Computed values

Within DFT-PBEsol, RhMo₃ [Pm-3n] is found to have a D(E) averaged from about 0.4 eV below to about 0.4 eV above EF of 1.157 states/eV per atom, a Voigt–Reuss–Hill shear modulus of 107.3 GPa, a Hill-averaged Young's modulus of 286.2 GPa, an elastic constant C11 of 519.7 GPa, an elastic constant C12 of 170.3 GPa and an elastic constant C44 of 76.60 GPa.

Within HSE12, an Ag₂CaLi₂P₂(10-11) slab [R-3m] (3.6 Å slab) is found to have a calculated energy band gap of 0.74 eV.